LAK gives CsAlH2 (Cmcm) a mean electron effective mass of 0.32 electron masses.

HSE06+D3(BJ) predicts that BiSbSeTe2 (C2/m, no. 12) (remark: doubtful: the gap is so narrow that the bands may be inverted) has a mean electron effective mass of 0.08 electron masses.